Formula, Space group, Theory, Remark, Mixing energy relative to Al2O3 and V2O3 in the C2/m structure [meV atom⁻¹]
AlO3V, No. 12, PBEsol, doubtful: the cell and its end members may not have kept one structure, 85.61